Computed values

1. tetragonal GeS2 (space group P42/nmc), point defect Mo_Ge, 1 in 8: r2SCAN+rVV10 calculated energy of the lowest unoccupied state relative to the highest occupied state 0.098 eV
2. Mg2Si (space group Fm-3m), Co substituting for Mg, 1 in 16: DFT (r2SCAN) (remark: doubtful: the moment doesn't fit the electron count, so bands are partly filled on this k-mesh) calculated energy of the lowest unoccupied state relative to the highest occupied state 0.000 eV
3. Bi2Sb2SeTe5 (space group C2/m): SOGGA11 calculated energy of the lowest unoccupied state relative to the highest occupied state 0.035 eV
4. cubic WN2 (space group Fd-3m), substitutional vanadium on the W site, 25% V: hybrid DFT (HSE06) calculated energy of the lowest unoccupied state relative to the highest occupied state 0.000 eV
5. M-YTaO4 (space group C2/c), point defect Mo_Ta, 12.5% Mo: HISS calculated energy of the lowest unoccupied state relative to the highest occupied state 3.221 eV, total spin moment m_s of the cell 1 Bohr magnetons, maximum local spin moment 0.566 Bohr magnetons
6. tetragonal MgAl2O4 (space group I41/amd), point defect Ge_Mg, 1 in 4: DFT-PBEsol calculated energy of the lowest unoccupied state relative to the highest occupied state 2.047 eV
7. chalcopyrite CdSiAs2, point defect Fe_Si, 25% Fe: N12 (remark: doubtful: the moment doesn't fit the electron count, so bands are partly filled on this k-mesh) calculated energy of the lowest unoccupied state relative to the highest occupied state 0.000 eV
8. trigonal ZrTiSn2Se8 (space group P3m1), point defect V_Se⁰ (site 8 of 8), 48-atom cell: r2SCAN+D3(BJ) (remark: doubtful: the moment doesn't fit the electron count, so bands are partly filled on this k-mesh) calculated energy of the lowest unoccupied state relative to the highest occupied state 0.000 eV
9. monoclinic In7FeSe8 (space group Pm), middle pair: r2SCAN+D3(BJ) calculated energy of the lowest unoccupied state relative to the highest occupied state 0.000 eV
10. monoclinic HfSTe (space group P21/m): LDA (VWN) calculated energy of the lowest unoccupied state relative to the highest occupied state 0.000 eV
11. YSc2In3Te6 (space group C2/m), I substituting for Te (site 1 of 2), 1 in 18: DFT-PBEsol calculated energy of the lowest unoccupied state relative to the highest occupied state 0.000 eV
12. orthorhombic SrAu2SiSe4 (space group I222), point defect Sb_Se, 25% Sb: hybrid DFT (HSE06) calculated energy of the lowest unoccupied state relative to the highest occupied state 0.000 eV